DFT results

GGA-PBEsol predicts that trigonal Ga₂Al₄PAs₅ (space group P3m1, No. 156) (remark: without LO-TO splitting) has a highest optical phonon frequency at Γ of 432 1/cm.
HSE03 gives a 2D slab of NiClI (+1% biaxial strain in its plane) a computed band gap E_g of 1.9 eV.
GGA-PBE gives cubic ordered Mg₂Sn₀.₅Si₀.₅O₄ (space group F-43m, No. 216) a wavenumber of the lowest-lying optical phonon at the Brillouin zone centre (negative if imaginary) of 160.6 1/cm, a one-third of the trace of the high-frequency dielectric tensor of 3.385, a directionally averaged long-wavelength refractive index of 1.840 and a birefringence (n_e − n_o) of 0.000.
GGA-PBE predicts that orthorhombic ordered Ba₀.₅Sr₀.₅ZrO₃ (space group Imm2, No. 44) has an atomic volume of 15 Å3/atom.